compound, case, theory, remark, result
"thermal ALD of Rh on Rh(111) from RhF6, then N2H4", "doses: 10 Pa for 2 s then 100 Pa for 10 s, with 5 s purges", a mean-field microkinetic model on RPBE//rev-vdW-DF2 (worse than guessing on published processes), "this model missed its lab check; saturation is unsure, as dense layers rebuild the surface; no growth of Rh; that may be false, as this functional puts deposition too far uphill; not yet steady", net growth per cycle (GPC) of Rh at 100 °C 0.00 atoms/nm²
"thermal ALD of RhSi on Si-terminated MnP-type RhSi(011) (axes b < a < c) from [RhCl(CO)2]2, then SiH3CH3", "doses: 10 Pa for 2 s then 100 Pa for 10 s, with 5 s purges", a mean-field microkinetic model on optB88-vdW//rev-vdW-DF2 (worse than guessing on published processes), "this model missed its lab check; growth from the precursor alone may be false; the model has no sink for the precursor's carbon, so any that stays limits growth; some by-products' volatility is assumed; saturation is unsure, as dense layers rebuild the surface; unlimited, CVD-like growth from an endless supply of gas, with solid C favoured; the amount may depend on the film's assumed reach", net growth per cycle (GPC) of Rh at 400 °C 39 atoms/nm²; net growth per cycle (GPC) of Si at 400 °C 52 atoms/nm²